Simulation summary

## (110) In2PAs surface in I-42d, film 4.3 angstroms in thickness
DFT (r2SCAN) results
electron affinity: 3.47 eV

## Zr3InN4 in Pm-3m
DFT (PBE) results
shear modulus (Hill average): 96.99 GPa
Young's modulus (Hill average): 251.8 GPa
highest zone-centre vibration of the computed cell: 441.3 cm⁻¹
energy of mixing from InN and ZrN in the Fm-3m structure: 119.7 meV/atom
Poisson's ratio (Hill average): 0.298
longitudinal speed of sound in a polycrystal: 6.762 km/s